DFT results

crystal & space group & system & theory & remark & substitution energy [eV] \\
\hline
CuAl2-type NiZr$_{2}$ & - & substitutional Ta on the Zr site, 1 in 16 & r2SCAN & doubtful: it includes the strain energy of another functional's geometry & 0.36 \\
BrPSi & Ima2, orthorhombic & substitutional S on the Br site, 1 in 10 & PET-OMat-S+D3(BJ) (machine-learned potential) & - & -0.04 \\